[PET-MAD-S 1.6 (machine-learned potential)] C2 Ge1 Hg1 Zr4 in P-6m2, #187: G_Hill = 65.52 GPa, E_Hill = 165.3 GPa, c11 = 224.6 GPa, c12 = 60.99 GPa, c13 = 70.25 GPa, c33 = 188.6 GPa
[HSE06@PBE] ordered K0.5Li0.5NbO3 in R32, #155, 16 GPa: calculated VBM–CBM gap = 4.0 eV
[DFT (LDA)] ordered K1.5Na0.5CrO4 in P-3m1, #164, ε_[0001] = +2%, uniaxial (remark: doubtful): harmonic mean of the directional hole effective masses = 3.934 m_e
[PBE+D3] ordered Cs0.5Rb0.5F in P4/mmm, #123 (remark: doubtful): harmonic mean of the directional hole effective masses = 1.820 m_e
[DFT-HSE06] diantimony trisulfide, sheet: E_vac − E_VBM = 6.1 eV
[PET-OMAD-S (machine-learned potential)] Al3 Fe1 in Pm-3m, #221, biaxial ε∥ = -3.6%, (110) plane: cell volume per atom = 13 Å^3/atom
[DFT-PBE] InGaScAlO6 in Cm, -1.5% biaxial strain in the (001) plane: unit-cell parameter a = 12.80 angstrom, unit-cell parameter b = 3.152 angstrom, c-axis lattice parameter = 6.062 angstrom, ρ_calc = 4.890 g/cm^3, mean nearest-neighbor separation = 1.876 angstrom, shortest Sc nearest-neighbour distance = 2.038 angstrom
[DFT-PBE] zinc-blende GaAs in F-43m: unit-cell parameter a = 5.748 angstrom, ρ_calc = 5.060 g/cm^3, mean nearest-neighbor separation = 2.489 angstrom, shortest As nearest-neighbour distance = 2.489 angstrom, longest As–X distance (X = first-shell neighbor) = 2.489 angstrom [experimental value: a = 5.65 Å (zincblende, 298 K), density 5.3 g/cm³ (cubic, single crystal)]
[DFT-PBEsol] Cd1 Hg2 Se3 in Cm, #8: mean distance between the selenium site and the 4 closest atoms = 2.652 angstrom
[SevenNet-0 (machine-learned potential)] Co1 Fe2 Ru1 in P4/mmm, #123 (remark: doubtful: it relaxed to a cell whose proportions differ from the given one's by over 8%): cell volume per atom = 12 Å^3/atom
[DFT-PBE] In2 Sn5 in C2/m, #12, ε_[100] = -1%, uniaxial: unit-cell parameter a = 4.778 angstrom, unit-cell parameter b = 4.395 angstrom, c-axis lattice parameter = 18.78 angstrom, ρ_calc = 6.948 g/cm^3, mean nearest-neighbor separation = 3.233 angstrom, shortest In nearest-neighbour distance = 3.246 angstrom
[MACE-MPA-0 (machine-learned potential)] Sn1 Te1 Zr1 in P4/nmm, #129, with the lattice vectors of ZrGeTe: c44 = 80.89 GPa, Poisson's ratio from the Hill-averaged bulk and shear moduli = 0.287, polycrystalline longitudinal sound velocity = 5.697 km/s, speed of sound (shear waves, polycrystal) = 3.113 km/s, θD from elastic constants = 371.1 K
[DFT-PBE] 2H-Si0.5Ge0.5: bulk modulus B = 74 GPa
[DFT (LDA)] ordered Hf0.5Ti0.5Si in Pmmm, #47: ρ_calc = 7.702 g/cm^3, mean nearest-neighbor separation = 2.659 angstrom, unit-cell parameter a = 3.701 angstrom, unit-cell parameter b = 3.820 angstrom, c-axis lattice parameter = 4.309 angstrom, mean distance between the hafnium site and the 12 closest atoms = 2.793 angstrom
[DFT (LDA)] FeCO3 in R-3c, on the lattice of CoCO3: magnetic moment = 0.8 μB per atom
[DFT-PBEsol] cuprite-type disilver oxide: c11 = 89.56 GPa, c12 = 87.31 GPa, c44 = -2.15 GPa